crystal  space group  system  method  specific surface energy [J m⁻²]
monoclinic Ni5Pt2  C2/m, #12  (31-1) surface  r²SCAN  1.88
ZrFeIr  Imma  (211) surface  r²SCAN  2.31
Ge3Te4  P212121  (210) surface  r2SCAN+rVV10  0.30
cubic Sc3ZrO  Pm-3m, #221  (100) surface  r2SCAN+rVV10  1.33